{"formula": "AuGaTe3", "sg": "P-1", "case": "(001) surface plane, thickness t = 12.5 Å", "xc": "LDA", "remark": "doubtful", "workfunction [eV]": 5.14}
{"formula": "NbS", "sg": "P3m1", "case": "point defect Pd(Nb), 1 out of 18", "xc": "PBEsol", "ΔE_sub [eV]": 1.19}
{"formula": "CaMg2Cu2", "case": "(010) film, about 9 Å thick (on the ordered crystal's own axes), with Hg for the outermost Mg", "xc": "LDA", "workfunction [eV]": 3.53}
{"formula": "BaOsF6", "sg": "R-3m", "case": "(11-20) surface plane, thickness t = 11.3 Å", "xc": "r²SCAN", "magnetization M [μB per atom]": 0.25}
{"formula": "cubic perovskite BaNbO3", "sg": "Pm-3m", "case": "point defect Re(Nb), 1 out of 8", "xc": "PBEsol", "remark": "doubtful", "DOS within ~0.4 eV of EF [states/eV per atom]": 0.253}
{"formula": "LiInSe2", "sg": "R-3m", "case": "(10-10) surface plane, thickness t = 7.9 Å", "xc": "mBEEF", "remark": "doubtful: it includes the strain energy of another functional's geometry", "specific surface energy [J/m^2]": 0.69}
{"formula": "Fr2WBr6", "case": "film with its surfaces parallel to the (111) planes, ~12 Å thick, indexed on the ordered crystal's axes, outermost Br replaced by I", "xc": "r²SCAN", "DOS within ~0.2 eV of EF [states/eV per atom]": 1.215}
{"formula": "Sc2C", "sg": "P-3m1", "case": "point defect Ta(Sc), 1 out of 18", "xc": "r²SCAN", "DOS within ~0.4 eV of EF [states/eV per atom]": 0.763}